Computed values

When cubic MgSc3O (Pm-3m, cubic) is calculated with HSE06, the lowest optical phonon frequency at Γ (imaginary shown as negative) is 214.8 cm^-1.
We ran MACE-MPA-0+D3(BJ) (machine-learned potential) on monoclinic CaOCl (C2/m, monoclinic) and found that its lowest optical phonon frequency at Γ (imaginary shown as negative) is 105.9 cm^-1.
When tetragonal Co2RuSi2 (I4/mmm, tetragonal) (+2% biaxial strain in the (001) plane, other dimensions held) is calculated with PET-OMat-S (machine-learned potential), the lowest optical phonon frequency at Γ (imaginary shown as negative) is -73.54 cm^-1.
We ran PBEsol on trigonal CsTiO6Cl (P312, trigonal) (-2.4% biaxial strain in the (0001) plane) and found that its lowest optical phonon frequency at Γ (imaginary shown as negative) is -65.57 cm^-1, its average high-frequency dielectric constant is 3.945, its isotropically averaged refractive index n(λ → ∞) is 1.986 and its extraordinary minus ordinary refractive index is -0.429.